{"formula": "C12H10Li2N4O10", "sg": "P21/m, no. 11", "xc": "r2SCAN+rVV10", "E_above_hull [meV/atom]": 178, "cohesive energy Ec [eV/atom]": 5.10, "crystal density [g/cm3]": 1.87}
{"formula": "K2CdNpSe4 (potassium cadmium neptunium selenide)", "sg": "P2/m, no. 10", "xc": "HSE06", "computed band gap [eV]": 1.71}
{"formula": "Ca2Ag5Al5 intermetallic", "sg": "Amm2, no. 38", "xc": "r2SCAN", "mean atomic volume [Å³ per atom]": 20.2}
{"formula": "Cu2NpRuO8 (copper neptunium ruthenium oxide)", "sg": "Cmmm, no. 65", "xc": "r2SCAN+U", "Cu-projected spin moment magnitude from a calculation with spin-orbit coupling [μ_B]": 0.66, "Np-projected spin moment magnitude from a calculation with spin-orbit coupling [μ_B]": 0.87, "total spin magnetization with SOC [μB per formula unit]": 0.93}
{"formula": "CaNi2Si (calcium nickel silicide)", "sg": "Cmcm, no. 63", "xc": "r2SCAN", "width of the hyperbolic frequency range [eV]": 0.12, "avg. Im ε_inter for λ from 800 to 2500 nm": 19}
{"formula": "Cs3Y2US6 (cesium yttrium uranium sulfide)", "sg": "C2/m, no. 12", "xc": "r2SCAN+rVV10", "Js [T]": 0.099, "degree of spin polarisation at the Fermi energy [%]": 87}
{"formula": "Ag2MnSnCl6 (silver manganese tin chloride)", "sg": "R-3, no. 148", "xc": "r2SCAN+U+rVV10", "hole effective mass mh* in the (001) plane [m₀]": 3.8, "effective hole mass along the crystallographic c axis [m₀]": 2.7}
{"formula": "Mg3Ag2Ga3 intermetallic", "sg": "Cmcm, no. 63", "xc": "r2SCAN", "mean atomic volume [Å³ per atom]": 18.9}
{"formula": "YScPdAu intermetallic", "sg": "Amm2, no. 38", "xc": "r2SCAN", "elastic tensor component C11 [GPa]": 140, "elastic tensor component C12 [GPa]": 72.1, "elastic tensor component C13 [GPa]": 96.9, "elastic tensor component C22 [GPa]": 105, "elastic tensor component C23 [GPa]": 79.4, "elastic tensor component C33 [GPa]": 147}
{"formula": "SrNiPtGa2", "sg": "P4/nmm", "xc": "r2SCAN", "Re εr at 633 nm wavelength": -10, "dielectric loss factor ε″ at 633 nm wavelength": 15}
{"formula": "Ra2AmSbO6", "sg": "R-3m", "xc": "r2SCAN", "magnetization M [μ_B/atom]": 0.60}
{"formula": "La3Ni2Ge3 (lanthanum nickel germanide)", "sg": "Cmcm, no. 63", "xc": "r2SCAN", "mean atomic volume [Å³ per atom]": 22.7}
{"formula": "CuZn6Ga intermetallic", "sg": "P4/mmm, no. 123", "xc": "r2SCAN", "abs(CQ) for Ga [MHz]": 7.96, "highest zero-field quadrupole resonance frequency of the Ga nuclei [MHz]": 3.98}
{"formula": "BaRh6As4", "sg": "P-6m2", "xc": "r2SCAN", "ΔEf [eV/atom]": -0.61}
{"formula": "TiAl", "sg": "Pnma", "xc": "r2SCAN", "electric field gradient Vzz at Ti [×10²¹ V/m²]": -2.95, "EFG asymmetry parameter η at the Ti site": 0.04, "abs(CQ) for Ti [MHz]": 17.6, "highest zero-field quadrupole resonance frequency of the Ti nuclei [MHz]": 3.78, "electric field gradient Vzz at Al [×10²¹ V/m²]": 1.44, "EFG asymmetry parameter η at the Al site": 0.45}
{"formula": "Ti11Rh9Pt4 intermetallic", "sg": "Cmmm, no. 65", "xc": "r2SCAN", "ΔEf [eV/atom]": -0.84}